At the ωB97M-V/SMD//B3LYP-D4 with no outer waters level, aqueous-phase [Rh(H2O)6]3+ (octahedral, singlet) shows a Rh–O(water) Wiberg bond order of 0.37.